Task: estimate the r²SCAN result for Ca2TiReO6 [P21/c].
Answer: calculated density 5.95 g/cm3 and crystal binding energy relative to isolated atoms 6.23 eV per atom

Q: What does r²SCAN give for rhombohedral AgInS$_{2}$ [No. 166]?
A: The total magnetic moment per atom is 0.00 μB/atom.